First-principles data

We ran r²SCAN+rVV10 on K₃Y₂UTe₆ [C2/m] and found that its effective valence band density of states (300 K) is 4.7e+20 per cm³, its VB1–VB2 splitting in the spin channel of the VBM is 0.00 eV and its separation of the valence-band edges of the two spin channels is 1.27 eV.
We ran r2SCAN meta-GGA on AlCrSe₃ [Pnma] and found that its E_above_hull is 0.0 meV per atom, its crystal binding energy relative to isolated atoms is 3.88 eV/atom and its density is 4.38 g/cm3.
When Sc₂RuGa₃ [P6₃/mmc] is calculated with r2SCAN meta-GGA, the number of 3d electrons per scandium atom in filled states is 1.8, the Sc 3d-band center vs. EF (occupied states) is -1.81 eV, the number of 4d electrons per ruthenium atom in filled states is 7.4, the Ru 4d-band center vs. EF (occupied states) is -2.18 eV, the number of 4s electrons per gallium atom in filled states is 1.0 and the Ga 4s-band center vs. EF (occupied states) is -7.04 eV.
We ran r2SCAN meta-GGA on Ca₂Ni₄AsP₃ [P-4m2] and found that its formation enthalpy is -0.82 eV/atom.